DFT results

We ran rVV10 on a freestanding sheet of SrPb2O2Cl2 in C2/m, #12 (layer count 1) and found that its harmonic mean of the directional hole effective masses is 5.026 mₑ.

When Cs3NaPb4 in P21/m, #11 is calculated with PBEsol, the calculated largest eigenvalue gap in the neighborhood of the Fermi level is 0.470 eV and the calculated E_gap (HOMO-LUMO) is 0.470 eV.